DFT results

Ta$_5$Ti$_3$C$_8$ [C222, No. 21], neutral Ti-on-Ta antisite defect (Ti$_{\mathrm{Ta}}$) (site 2 of 4), calculated in a cell of 32 atoms / r2SCAN+SOC / average DOS within approximately ±0.4 eV of the Fermi level 0.285 states/eV per atom
(11$\bar{2}$0)-oriented Ba$_2$Pt$_6$AlP surface [R$\bar{3}$m, No. 166], 9.8 Å thick / HSE / vacuum work function 4.17 eV